Compound & Symmetry & System & Functional & Remark & Result \\
\hline
Ag2PdH4 & I4/mmm & - & DFT-PBE & doubtful: the cell is unstable against strain in DFT & single-crystal elastic constant C11 113.0 GPa; single-crystal elastic constant C12 22.53 GPa; single-crystal elastic constant C13 39.42 GPa; single-crystal elastic constant C33 115.0 GPa; single-crystal elastic constant C44 -24.57 GPa \\
Pd2AgRu & Fm-3m & - & DFT-PBEsol & doubtful: the cell is unstable against strain in DFT & single-crystal elastic constant C11 151.6 GPa; single-crystal elastic constant C12 195.7 GPa; single-crystal elastic constant C44 102.5 GPa \\
sodium indate & R-3m & - & PBE+D3(BJ) & doubtful: the cell is unstable against strain in DFT & single-crystal elastic constant C11 146.0 GPa; single-crystal elastic constant C12 51.35 GPa; single-crystal elastic constant C13 40.14 GPa; single-crystal elastic constant C33 247.0 GPa; single-crystal elastic constant C44 -26.43 GPa \\
CdCuSn2O6 & R3 & - & MACE-MPA-0 (machine-learned potential) & doubtful: the cell is unstable against strain in DFT & single-crystal elastic constant C11 218.3 GPa; single-crystal elastic constant C12 139.9 GPa; single-crystal elastic constant C13 80.26 GPa; single-crystal elastic constant C33 153.4 GPa; single-crystal elastic constant C44 -12.87 GPa \\
platinum silicide & Pm-3m & cell parameters taken from CoSi & PET-OMat-S (machine-learned potential) & - & single-crystal elastic constant C11 711.1 GPa; single-crystal elastic constant C12 716.8 GPa; single-crystal elastic constant C44 162.0 GPa \\
cuprite-structure silver oxide & - & - & PET-OMAD-S (machine-learned potential) & - & single-crystal elastic constant C11 79.58 GPa; single-crystal elastic constant C12 86.68 GPa; single-crystal elastic constant C44 -2.71 GPa \\
InBN2 & P3m1 & - & PET-OMAD-S (machine-learned potential) & doubtful: the cell is unstable against strain in DFT & single-crystal elastic constant C11 104.5 GPa; single-crystal elastic constant C12 244.0 GPa; single-crystal elastic constant C13 110.1 GPa; single-crystal elastic constant C33 546.0 GPa; single-crystal elastic constant C44 62.24 GPa \\
BaCuAlH6 & F-43m & - & PET-OMat-S (machine-learned potential) & - & single-crystal elastic constant C11 44.65 GPa; single-crystal elastic constant C12 57.05 GPa; single-crystal elastic constant C44 35.29 GPa \\
CuAlC2O6 & R-3 & - & MACE-MPA-0 (machine-learned potential) & - & single-crystal elastic constant C11 230.8 GPa; single-crystal elastic constant C12 76.60 GPa; single-crystal elastic constant C13 51.40 GPa; single-crystal elastic constant C33 109.2 GPa; single-crystal elastic constant C44 1.19 GPa \\
KLiTaNbO6 & R3 & - & MACE-MPA-0 (machine-learned potential) & doubtful: the cell is unstable against strain in DFT & single-crystal elastic constant C11 124.0 GPa; single-crystal elastic constant C12 -0.37 GPa; single-crystal elastic constant C13 17.60 GPa; single-crystal elastic constant C33 167.3 GPa; single-crystal elastic constant C44 -16.97 GPa \\
RuNiCo3 & I4mm & - & PET-OMat-S (machine-learned potential) & - & single-crystal elastic constant C11 147.5 GPa; single-crystal elastic constant C12 215.1 GPa; single-crystal elastic constant C13 173.3 GPa; single-crystal elastic constant C33 259.0 GPa; single-crystal elastic constant C44 125.7 GPa \\
TaMg & Pm-3m & - & MACE-MPA-0 (machine-learned potential) & doubtful: the cell is unstable against strain in DFT & single-crystal elastic constant C11 69.28 GPa; single-crystal elastic constant C12 122.2 GPa; single-crystal elastic constant C44 97.31 GPa \\
SnHgS2 & R-3m & - & MACE-MPA-0 (machine-learned potential) & - & single-crystal elastic constant C11 75.96 GPa; single-crystal elastic constant C12 67.24 GPa; single-crystal elastic constant C13 55.81 GPa; single-crystal elastic constant C33 80.84 GPa; single-crystal elastic constant C44 -7.18 GPa \\
Ti3Mn & Pm-3m & - & DFT-PBEsol & doubtful: the cell is unstable against strain in DFT & single-crystal elastic constant C11 98.09 GPa; single-crystal elastic constant C12 118.0 GPa; single-crystal elastic constant C44 37.41 GPa \\
Ti & Im-3m & - & DFT-r2SCAN & doubtful: the cell is unstable against strain in DFT & single-crystal elastic constant C11 86.91 GPa; single-crystal elastic constant C12 125.1 GPa; single-crystal elastic constant C44 42.62 GPa \\
strontium tungstate & I41/amd & cell parameters taken from CaWO4 & DFT-PBE & - & single-crystal elastic constant C11 196.5 GPa; single-crystal elastic constant C12 65.58 GPa; single-crystal elastic constant C13 65.25 GPa; single-crystal elastic constant C33 195.7 GPa; single-crystal elastic constant C44 17.71 GPa \\
RuNiSi & F-43m & - & DFT (LDA) & doubtful: the cell is unstable against strain in DFT & single-crystal elastic constant C11 235.9 GPa; single-crystal elastic constant C12 217.4 GPa; single-crystal elastic constant C44 -0.26 GPa \\
Ca2FeTaO6 & P4/mmm & - & PET-OMat-S (machine-learned potential) & - & single-crystal elastic constant C11 345.6 GPa; single-crystal elastic constant C12 77.82 GPa; single-crystal elastic constant C13 80.30 GPa; single-crystal elastic constant C33 266.7 GPa; single-crystal elastic constant C44 -743.6 GPa \\
LaBi2FeO6 & R3 & - & PET-OMat-S (machine-learned potential) & - & single-crystal elastic constant C11 137.7 GPa; single-crystal elastic constant C12 114.8 GPa; single-crystal elastic constant C13 50.47 GPa; single-crystal elastic constant C33 99.05 GPa; single-crystal elastic constant C44 25.10 GPa \\
KNbS3 & R3m & - & SevenNet-l3i5+D3(BJ) (machine-learned potential) & - & single-crystal elastic constant C11 81.52 GPa; single-crystal elastic constant C12 48.12 GPa; single-crystal elastic constant C13 46.16 GPa; single-crystal elastic constant C33 91.14 GPa; single-crystal elastic constant C44 -3.17 GPa \\
Tl2LiFeF6 & P-3m1 & - & PBE+U & - & single-crystal elastic constant C11 38.85 GPa; single-crystal elastic constant C12 20.41 GPa; single-crystal elastic constant C13 9.53 GPa; single-crystal elastic constant C33 69.36 GPa; single-crystal elastic constant C44 -4.76 GPa; largest local magnetic moment (spin contribution) 4.263 μ_B \\
CoV2 & Fm-3m & - & DFT (LDA) & doubtful: the cell is unstable against strain in DFT & single-crystal elastic constant C11 248.4 GPa; single-crystal elastic constant C12 175.2 GPa; single-crystal elastic constant C44 -24.00 GPa \\
MgIr4O8 & R3m & - & MACE-MPA-0 (machine-learned potential) & - & single-crystal elastic constant C11 142.9 GPa; single-crystal elastic constant C12 122.2 GPa; single-crystal elastic constant C13 85.12 GPa; single-crystal elastic constant C33 147.4 GPa; single-crystal elastic constant C44 -0.36 GPa \\
InSbSTe2 & R3m & - & PET-OMat-S (machine-learned potential) & - & single-crystal elastic constant C11 50.43 GPa; single-crystal elastic constant C12 37.02 GPa; single-crystal elastic constant C13 9.56 GPa; single-crystal elastic constant C33 17.91 GPa; single-crystal elastic constant C44 -2.16 GPa \\